Calculated properties

| formula | space group | case | method | result |
|---|---|---|---|---|
| Ga₃AlAs₄ | P3m1 | - | PBE | lattice constant a 4.062 Å; lattice constant c 13.37 Å; density 4.658 g/cm³; mean distance to the nearest neighbour 2.491 Å; shortest distance from Al to its first shell of neighbours 2.483 Å; longest distance from Al to its first shell of neighbours 2.494 Å |
| Mo5Ag | P2/m | +1% uniaxial strain along [001] | PBE | lattice constant a 2.699 Å; lattice constant b 4.470 Å; lattice constant c 8.039 Å; density 10.07 g/cm³; mean distance to the nearest neighbour 2.699 Å; shortest distance from Ag to its first shell of neighbours 2.699 Å |
| LuSc₂N₃ | Immm | +2.4% uniaxial strain along [001] | PBE | lattice constant a 3.244 Å; lattice constant b 4.590 Å; lattice constant c 10.00 Å; density 6.844 g/cm³; mean distance to the nearest neighbour 2.282 Å; shortest distance from N to its first shell of neighbours 2.276 Å |
| AlB₂N₃ | R32 | - | r2SCAN+D3(BJ) | lattice constant a 4.675 Å; lattice constant c 20.08 Å; density 2.376 g/cm³; mean distance to the nearest neighbour 1.523 Å |